HI(a) → H(a) + I(a) on the Rh(111) surface predosed with fluorine to a coverage of 11.9 atoms/nm², in-plane cell area 1.01 nm²
functional: optB88-vdW//rev-vdW-DF2
remark: the same calculation in rev-vdW-DF2 missed its lab check on clean surfaces' barriers; no saddle, as the path falls straight to the products
proposed-path E_max relative to infinitely separated product adsorbates: 0.56 eV

the reaction Si2H6* → SiH3SiH2* + H* on Si-terminated NbSi2(10-12) precovered with 9.1 Cl per nm², 1.53 nm² cell
functional: RPBE//rev-vdW-DF2
remark: the surface itself rearranges; the layer rearranges into a lower form than its reference; the layer rearranges into a higher form than its reference, and a lower one may exist; an adsorbed state may be short-lived; the layer has a lower arrangement that the search missed; counts from the reactant's rearranged layer; the top may be too high, as its layer is in a higher form than the reactant's; the search may have missed a lower arrangement of the layer; may include a further rebuilding of the surface; the barrier may be far too high, as the top wasn't joined to the reactant; getting through the layer probably has a higher barrier; no saddle, as the path falls straight to the products
proposed-path E_max relative to infinitely separated product adsorbates: 1.15 eV

reaction Si2H6* → 2 SiH3* on Ni/Si-terminated NiSi(111) precovered with 1.9 Me-amd per nm², 1.54 nm² cell, Me-amd: N,N'-dimethylacetamidinate
functional: RPBE//rev-vdW-DF2
remark: the layer rearranges into a higher form than its reference, and a lower one may exist; the search may have missed a lower arrangement of the layer; the barrier may be far too high, as the top wasn't joined to the reactant; getting through the layer probably has a higher barrier; no saddle, as the path falls straight to the products
proposed-path E_max relative to infinitely separated product adsorbates: 2.85 eV

H2* → 2 H* over amidinate-covered Ru(0001) at a Me-amd density of 3.1 nm⁻², 1.59 nm² cell, Me-amd: N,N'-dimethylacetamidinate
functional: r2SCAN+rVV10//rev-vdW-DF2
remark: the same calculation in rev-vdW-DF2 missed its lab check on clean surfaces' barriers; no saddle was found on the path
proposed-path E_max relative to infinitely separated product adsorbates: 0.94 eV
energy of the highest point on the proposed path relative to the gas-phase reactant: -0.46 eV

the reaction HCOOH* → COOH* + H* on Mo(321) precovered with 5.4 I per nm², 1.11 nm² cell
functional: RPBE//rev-vdW-DF2
remark: the layer rearranges into a higher form than its reference, and a lower one may exist; no saddle, as the path falls straight to the products
proposed-path E_max relative to infinitely separated product adsorbates: 0.74 eV

the reaction AlH(CH3)2* → Al(CH3)2* + H* on Al-terminated γ-TiAl(110) precovered with 3.7 CH3CH(CH3)O per nm², 1.37 nm² cell
functional: rev-vdW-DF2
remark: this method missed its lab check on clean surfaces' barriers; the layer rearranges into a higher form than its reference, and a lower one may exist; the search may have missed a lower arrangement of the layer; the barrier may be far too high, as the top wasn't joined to the reactant; no saddle, as the path falls straight to the products; further bonds break past the saddle
proposed-path E_max relative to infinitely separated product adsorbates: 1.49 eV

WO2(ads) → WO(ads) + O(ads) on tetragonal WSi2(112) (Si termination, O precoverage 12.1 nm⁻²), in-plane cell area 1.24 nm²
functional: optB88-vdW//rev-vdW-DF2
remark: the same calculation in rev-vdW-DF2 missed its lab check on clean surfaces' barriers; the surface itself rearranges; the layer rearranges into a higher form than its reference, and a lower one may exist; may include a further rebuilding of the surface; no saddle, and the path may rise further
proposed-path E_max relative to infinitely separated product adsorbates: 0.89 eV